DFT results

With PBE+D4, we obtain for dilithium sulfide (#225) (on the lattice of Li2Se) a bulk modulus of 22 GPa. Experiment gives unstrained Li2S (Fm-3m) a bulk modulus of 52 GPa.
With PET-MAD-S 1.6 (machine-learned potential), we obtain for Ga₆N₅P (#8) a bulk modulus of 160 GPa.
Calculations on half-Heusler AuScSn (#216) with GGA-PBEsol yield a bulk modulus of 99 GPa.
Calculations on GeO₈SiZn₄ (#82) with SevenNet-0 (machine-learned potential) yield a bulk modulus of 122 GPa.
With PET-OMat-S (machine-learned potential), we obtain for CsRbSn2Br6 (P4/mmm) a bulk modulus of 19 GPa.
With PET-OMat-S (machine-learned potential), we obtain for Y2NiSi3 (P-6m2) a bulk modulus of 94 GPa.
With rVV10, we obtain for ZrTe2 (Pa-3) a bulk modulus of 63 GPa.
Calculations on titanium (#225) with GGA-PBEsol yield a bulk modulus of 117 GPa. As measured, Ti (hcp, P63/mmc) has a bulk modulus of 108 GPa.